{"compound": "Y3AgC", "space_group": "Pnma", "method": "r²SCAN", "net moment [μB per atom]": 0.2}
{"compound": "Ti4Pt2O", "space_group": "Fd-3m", "method": "r²SCAN", "net moment [μB per atom]": 0.1}
{"compound": "Mn15Co4Ga", "space_group": "P4/mmm", "method": "r²SCAN", "net moment [μB per atom]": 1.2}
{"compound": "EuAgSb", "space_group": "P63/mmc", "method": "r2SCAN+rVV10", "net moment [μB per atom]": 2.3}
{"compound": "ordered TiTa0.5Nb0.5", "space_group": "Cmcm", "method": "r²SCAN", "net moment [μB per atom]": 0.5}
{"compound": "SrIrO3", "space_group": "C2/c", "method": "r²SCAN", "net moment [μB per atom]": 0.0}
{"compound": "Na2RuO4", "space_group": "P2_1/c", "method": "r²SCAN", "net moment [μB per atom]": 0.0}
{"compound": "Cu(SeO2)2(AsF6)2", "space_group": "C2", "method": "r²SCAN", "net moment [μB per atom]": 0.0}
{"compound": "Ba2Sr9Ca", "space_group": "P4/mmm", "method": "r²SCAN", "net moment [μB per atom]": 0.2}
{"compound": "EuNpP2", "space_group": "R-3m", "method": "r²SCAN", "net moment [μB per atom]": 2.5}
{"compound": "CePu4O10", "space_group": "I4/mmm", "method": "r2SCAN+U", "net moment [μB per atom]": 0.0}
{"compound": "RaNi4O8", "space_group": "R-3m", "method": "r2SCAN+U", "net moment [μB per atom]": 0.0}
{"compound": "Rb2PdCrS4", "space_group": "Fddd", "method": "r2SCAN+rVV10", "net moment [μB per atom]": 0.0}
{"compound": "CrFeRh", "space_group": "P-6m2", "method": "r²SCAN", "net moment [μB per atom]": 0.0}
{"compound": "CrAsTe", "space_group": "Pca21", "method": "r²SCAN", "net moment [μB per atom]": 1.0}
{"compound": "PbCr5Se8", "space_group": "C2/m", "method": "r²SCAN", "net moment [μB per atom]": 1.1}